Calculated properties

| Formula | Symmetry | System | Functional | Remark | E_form (EF at midgap) [eV] | Stable charge state q at midgap EF [e] | Defect formation energy at the valence band maximum (q = +3) [eV] | Defect formation energy at the valence band maximum (q = +2) [eV] | Defect formation energy at the valence band maximum (q = +1) [eV] |
|---|---|---|---|---|---|---|---|---|---|
| 2H-molybdenum(IV) selenide | P63/mmc | Al at an interstitial site, each chemical potential set to the energy per atom of the pure element | hybrid DFT (HSE06) | a lower state may be missing; not checked against measurements | 1.84 | 1 | 0.68 | 0.76 | 1.14 |